Calculated properties

formula  symmetry  case  functional  remark  result
Hf2Rh2Zn  Immm  -  SOGGA  -  ΔH<sub>f</sub> -0.6 eV/atom
La2Pd4GaAl3  P-4m2  -  LDA+SOC  -  DOS within ~0.2 eV of E<sub>F</sub> 0.673 states/eV per atom
MoIrCo<sub>5</sub>Al  Amm2, No. 38  -  MACE-MPA-0 (machine-learned potential)  -  incompressibility 203 GPa
Mn₃AuN  P-4m2, No. 115  -  r2SCAN  doubtful: two programs disagree under PBEsol  ΔH<sub>f</sub> -0.5 eV/atom
CsRbMgI₄  Cmmm, No. 65  -  r²SCAN+rVV10  -  m<sub>e</sub>* 0.46 m_0
Pt<sub>3</sub>CuZn<sub>4</sub>  Cmcm, No. 63  -  BEEF-vdW  doubtful: it includes the strain energy of another functional's geometry  ΔH<sub>f</sub> -0.4 eV/atom
RbK₄AgAs₂  R-3m, No. 166  -  LAK  -  m<sub>e</sub>* 0.22 m_0
Sb<sub>4</sub>Ta<sub>2</sub>O<sub>11</sub>  P-1, No. 2  -1.5% biaxial strain in the (001) plane  r2SCAN  -  length of lattice vector a 6.563 Å; b 7.441 Å; cell parameter along the c axis 10.16 Å; volumetric mass density 6.975 g/cm3; mean nearest-neighbor separation 1.978 Å; shortest Sb–X distance (X in the first shell) 1.984 Å